DFT results

Q: What does r2SCAN + transition-state theory with a kT/h prefactor give for a Si dangling bond (backed by two Si and one Ge, a model of the Pb1 centre) near the interface of SiO2 on Si0.75Ge0.25(001) strained to Si (1.0 Å into the Si0.75Ge0.25 from interface 1, total charge 0, reaction: Si-H → H in one of that atom's back bonds) (remark: one path at one site in one model; the same calculation in HSE06 missed its lab check)?
A: The log10 k$_f$ (k$_f$ in s⁻¹, ZPE-corrected) at 125 °C is -11.2 and the log10 k$_f$ (k$_f$ in s⁻¹, ZPE-corrected) at 400 °C is -1.1.

Q: What does r2SCAN + transition-state theory with a kT/h prefactor give for a Ge-centred dangling bond with Si₂Ge back-bonds near the SiO$_2$/Si$_{0.5}$Ge$_{0.5}$(001) interface with Si$_{0.5}$Ge$_{0.5}$ at its own relaxed lattice constant (0.9 Å into the Si0.5Ge0.5 from interface 1, total charge 0, reaction: Ge-H + H2O → Ge-OH + H2) (remark: one path at one site in one model; not checked against measurements)?
A: The log10 k$_f$ (k$_f$ in s⁻¹, ZPE-corrected) at 125 °C is -12.6, the log10 k$_f$ (k$_f$ in s⁻¹, ZPE-corrected) at 400 °C is -2.0, the base-10 logarithm of the reverse rate constant (s⁻¹) including zero-point energy at 125 °C is 2.9 and the base-10 logarithm of the reverse rate constant (s⁻¹) including zero-point energy at 400 °C is 7.2.